{"compound": "Hf9ZrInGa3C6Sb", "space_group": "P3m1", "method": "PBEsol, for its lowest face", "specific surface energy [J/m²]": 0.39, "workfunction ϕ [eV]": 4.52}
{"compound": "In₁₁Ni₉Rb₂", "space_group": "R3̄m, No. 166", "method": "r2SCAN+rVV10, for its lowest face", "specific surface energy [J/m²]": 0.14}
{"compound": "N₅NaSc₅", "space_group": "P4/mmm, No. 123", "method": "r2SCAN, for its lowest face", "specific surface energy [J/m²]": 0.19, "workfunction ϕ [eV]": 3.14}
{"compound": "C₁₆Ca₄Hg₂KTl", "space_group": "P3̄m1, No. 164", "method": "r2SCAN+rVV10, for its lowest face", "specific surface energy [J/m²]": 0.31, "workfunction ϕ [eV]": 3.12}
{"compound": "C₂HfSc₃", "space_group": "P3̄m1, No. 164", "method": "r2SCAN, for its lowest face", "specific surface energy [J/m²]": 0.87, "workfunction ϕ [eV]": 3.71}
{"compound": "SrZr4N5", "space_group": "C2/m", "method": "r2SCAN, for its lowest face", "specific surface energy [J/m²]": 1.15, "workfunction ϕ [eV]": 1.71}
{"compound": "Ac₇BaSb₅SeTe₂", "space_group": "P4/mmm, No. 123", "method": "r2SCAN+rVV10, for its lowest face", "specific surface energy [J/m²]": 0.48, "workfunction ϕ [eV]": 1.93}
{"compound": "InP₂Rh₂", "space_group": "I4/mmm, No. 139", "method": "r2SCAN+rVV10, for its lowest face", "specific surface energy [J/m²]": 0.33, "workfunction ϕ [eV]": 4.02}
{"compound": "AsB₅N₄Zr₈", "space_group": "P6₃/mmc, No. 194", "method": "r2SCAN, for its lowest face", "specific surface energy [J/m²]": 1.57, "workfunction ϕ [eV]": 5.10}
{"compound": "O₃RaSn", "space_group": "Pm3̄m, No. 221", "method": "r2SCAN+rVV10, for its lowest face", "specific surface energy [J/m²]": 1.35}
{"compound": "Nb₄W₅", "space_group": "Im3̄m, No. 229", "method": "r2SCAN, for its lowest face", "specific surface energy [J/m²]": 2.83, "workfunction ϕ [eV]": 4.58}
{"compound": "MoRe3C2", "space_group": "P-6m2", "method": "r2SCAN, for its lowest face", "specific surface energy [J/m²]": 3.51, "workfunction ϕ [eV]": 4.93}
{"compound": "CsN₈Sc₃Zr₄", "space_group": "P3m1, No. 156", "method": "r2SCAN, for its lowest face", "specific surface energy [J/m²]": 0.04}
{"compound": "C₄Hf₃Sc", "space_group": "Pm3̄m, No. 221", "method": "r2SCAN, for its lowest face", "specific surface energy [J/m²]": 1.82, "workfunction ϕ [eV]": 4.46}
{"compound": "AsPTa₄W₁₈", "space_group": "P4mm, No. 99", "method": "PBEsol, for its lowest face", "specific surface energy [J/m²]": 0.82, "workfunction ϕ [eV]": 4.54}
{"compound": "Pd18P23S13", "space_group": "P1", "method": "r2SCAN, for its lowest face", "specific surface energy [J/m²]": 0.08, "workfunction ϕ [eV]": 4.76}